Task: estimate the HSE06 result for Ti3O3N2 (Cmcm).
Answer: theoretical least direct gap 2.85 eV and theoretical band gap with spin-orbit coupling 2.73 eV

Task: estimate the r2SCAN+rVV10 result for AuGeTe2 (Pmm2).
Answer: formation energy -0.01 eV per atom

Task: estimate the r2SCAN+rVV10 result for Cs2GdYS4 (P-3m1).
Answer: volume 28.9 Å³ per atom

Task: estimate the r2SCAN+U result for CoV2O6·4H2O (C2/c).
Answer: formation energy -1.53 eV per atom